First-principles data

Compound, Symmetry, Method, Mean interband ε″ (800–2500 nm)
tetragonal Ag₃Ba₂CaSb₄, "P-4m2, no. 115", r2SCAN+rVV10, 3.2
Sr2NiAuSn4, Amm2, r2SCAN, 22
hexagonal AsNiZr, "P6₃/mmc, no. 194", r2SCAN, 18
tetragonal Au₈Cu₄Y, "I4/mmm, no. 139", r2SCAN, 58